{"formula": "Al₂InNAs₂", "sg": "I-4m2", "case": "+2% biaxial strain in the (001) plane", "xc": "PET-OMat-S (machine-learned potential)", "strain-induced change in total energy [meV atom⁻¹]": 4.938, "mean in-plane stress (negative in compression) [GPa]": 2.012}
{"formula": "NaInO₂ (sodium indate)", "sg": "R-3m", "case": "+1% uniaxial strain along [0001]", "xc": "LDA", "strain-induced change in total energy [meV atom⁻¹]": 0.525, "uniaxial stress σ (positive in tension) [GPa]": 1.407}
{"formula": "alpha-germanium(II) telluride", "case": "+2% biaxial strain in the (0001) plane", "xc": "MACE-MPA-0 (machine-learned potential)", "strain-induced change in total energy [meV atom⁻¹]": 4.850, "mean in-plane stress (negative in compression) [GPa]": 1.361}
{"formula": "Li₃Sb (trilithium antimonide)", "sg": "Fm-3m", "case": "-0.75% uniaxial strain along [111]", "xc": "PBEsol+D3(BJ)", "strain-induced change in total energy [meV atom⁻¹]": 0.351, "uniaxial stress σ (positive in tension) [GPa]": -0.925}
{"formula": "α-dilithium oxide", "case": "-3% biaxial strain in the (001) plane", "xc": "PBEsol", "strain-induced change in total energy [meV atom⁻¹]": 10.75, "mean in-plane stress (negative in compression) [GPa]": -7.568}
{"formula": "GaScN₂", "sg": "P3m1", "case": "+2% biaxial strain in the (0001) plane, other dimensions held", "xc": "PBEsol", "strain-induced change in total energy [meV atom⁻¹]": 10.79, "mean in-plane stress (negative in compression) [GPa]": 6.989}
{"formula": "zincblende aluminium arsenide", "sg": "F-43m", "case": "+3% uniaxial strain along [001]", "xc": "PBE", "strain-induced change in total energy [meV atom⁻¹]": 4.915, "uniaxial stress σ (positive in tension) [GPa]": 2.299}
{"formula": "rutile germanium(IV) oxide", "case": "+0.5% biaxial strain in the (001) plane", "xc": "PET-OMat-S (machine-learned potential)", "strain-induced change in total energy [meV atom⁻¹]": 0.456, "mean in-plane stress (negative in compression) [GPa]": 1.475}
{"formula": "rosiaite (lead metaantimonate)", "case": "-1% biaxial strain in the (0001) plane", "xc": "PET-MAD-S 1.6 (machine-learned potential)", "strain-induced change in total energy [meV atom⁻¹]": 2.677, "mean in-plane stress (negative in compression) [GPa]": -2.907}
{"formula": "ceria (ceric oxide)", "case": "-2% biaxial strain in the (001) plane", "xc": "PBEsol", "strain-induced change in total energy [meV atom⁻¹]": 14.18, "mean in-plane stress (negative in compression) [GPa]": -8.446}
{"formula": "AuScGe", "sg": "P6₃mc", "case": "-0.5% biaxial strain in the (0001) plane", "xc": "PET-OMAD-S (machine-learned potential)", "strain-induced change in total energy [meV atom⁻¹]": 0.808, "mean in-plane stress (negative in compression) [GPa]": -1.437}
{"formula": "ZrO2", "sg": "P42/nmc", "case": "+1% biaxial strain in the (001) plane", "xc": "PBEsol", "strain-induced change in total energy [meV atom⁻¹]": 3.577, "mean in-plane stress (negative in compression) [GPa]": 5.501}
{"formula": "YGaN2", "sg": "P-4m2", "case": "-2% biaxial strain in the (001) plane", "xc": "PET-OMAD-S (machine-learned potential)", "strain-induced change in total energy [meV atom⁻¹]": 5.908, "mean in-plane stress (negative in compression) [GPa]": -2.973}
{"formula": "Cu (copper)", "sg": "Fm-3m", "case": "-0.8% biaxial strain in the (001) plane", "xc": "GFN1-xTB (tight binding)", "strain-induced change in total energy [meV atom⁻¹]": 0.195, "mean in-plane stress (negative in compression) [GPa]": -0.347}
{"formula": "InScN₂", "sg": "R3m", "case": "+2.25% uniaxial strain along [11-20], other dimensions held", "xc": "PBEsol", "strain-induced change in total energy [meV atom⁻¹]": 4.901, "uniaxial stress σ (positive in tension) [GPa]": 4.973}
{"formula": "hawleyite (cadmium monosulfide)", "case": "-2.4% biaxial strain in the (001) plane", "xc": "Stillinger-Weber (force field)", "strain-induced change in total energy [meV atom⁻¹]": 11.21, "mean in-plane stress (negative in compression) [GPa]": -3.111}
{"formula": "CuAu-ordered Ga₂PAs", "case": "-3% biaxial strain in the (001) plane", "xc": "PET-OMAD-S (machine-learned potential)", "strain-induced change in total energy [meV atom⁻¹]": 14.13, "mean in-plane stress (negative in compression) [GPa]": -3.701}
{"formula": "AlGaP₂", "sg": "P-4m2", "case": "+2% biaxial strain in the (001) plane", "xc": "SevenNet-0 (machine-learned potential)", "strain-induced change in total energy [meV atom⁻¹]": 5.034, "mean in-plane stress (negative in compression) [GPa]": 1.970}
{"formula": "rutile SnO2", "sg": "P42/mnm", "case": "-2% biaxial strain in the (001) plane", "xc": "r2SCAN", "strain-induced change in total energy [meV atom⁻¹]": 10.82, "mean in-plane stress (negative in compression) [GPa]": -6.982}
{"formula": "zincblende cadmium(II) selenide", "case": "+2.4% biaxial strain in the (111) plane", "xc": "PET-MAD-S 1.6+D3(BJ) (machine-learned potential)", "strain-induced change in total energy [meV atom⁻¹]": 8.351, "mean in-plane stress (negative in compression) [GPa]": 1.965}
{"formula": "PbFCl-type lanthanum sulfofluoride", "case": "+1.5% biaxial strain in the (001) plane", "xc": "PET-MAD-S 1.6 (machine-learned potential)", "strain-induced change in total energy [meV atom⁻¹]": 3.862, "mean in-plane stress (negative in compression) [GPa]": 2.091}
{"formula": "zincblende boron monoarsenide", "case": "+2.4% biaxial strain in the (111) plane", "xc": "PET-OMAD-S (machine-learned potential)", "strain-induced change in total energy [meV atom⁻¹]": 15.82, "mean in-plane stress (negative in compression) [GPa]": 7.388}
{"formula": "ZnTe", "sg": "F-43m", "case": "-3.6% biaxial strain in the (001) plane", "xc": "PET-MAD-S 1.6+D3(BJ) (machine-learned potential)", "strain-induced change in total energy [meV atom⁻¹]": 15.34, "mean in-plane stress (negative in compression) [GPa]": -2.562}
{"formula": "3C-carborundum", "sg": "F-43m", "case": "+2% uniaxial strain along [001]", "xc": "PBE", "strain-induced change in total energy [meV atom⁻¹]": 4.224, "uniaxial stress σ (positive in tension) [GPa]": 6.594}